| compound | case | method | remark | mean effective coordination number of Gd | mean bond length of Gd [Å] | mean Bader charge of Gd [e] | shortest distance from Gd to Gd [Å] | shortest distance from Gd to O vacancy [Å] | mean change in the bond vectors far from the dopants [Å] |
|---|---|---|---|---|---|---|---|---|---|
| a free-standing (101) film of 6 cation layers cut from tetragonal (P42/nmc) Hf0.5Zr0.5O2 | indexed on a 3.6 × 3.6 × 5.2 Å cell, Hf and Zr in alternate planes, with 2 H2O taken up on each face, doped with 2 Gd for Hf and 1 O vacancy per 45 Å² cell, dopants in the second cation layer at the face with the higher vacuum level before doping | r2SCAN+rVV10 | not checked against measurements; includes a lasting rearrangement of the host; includes a move of the O vacancy to the surface | 7.45 | 2.349 | 2.13 | 3.61 | 4.03 | 0.03 |
| a free-standing (111) film of 6 cation layers cut from polar orthorhombic (Pca21) ZrO2 | polar axis c, with 1 × (OH⁻ added on the positive face and H⁺ added on the negative face), doped with 2 Gd for Zr and 1 O vacancy per 46 Å² cell, dopants in the outermost cation layer at the polarization's positive face | r2SCAN+rVV10 | not checked against measurements; includes a lasting rearrangement of the host | 6.1 | 2.323 | 2.13 | 3.54 | 3.45 | 0.00 |